Computed values

With DFT (r2SCAN), we obtain for the point defect S_N in AlSc3N2 (space group P6_3/mmc) (on 1 of 16 sublattice sites) a unit-cell edge length a of 3.224 angstrom, a unit-cell edge length c of 19.74 angstrom, a mean dopant-site bond length (CN = 6) of 2.402 angstrom and a volume change per atom of 1.944 %.